compound & space group & functional & formation energy [eV per atom] \\
\hline
chalcopyrite MgSiP$_{2}$ & I-42d, No. 122 & optB86b-vdW & -0.45 \\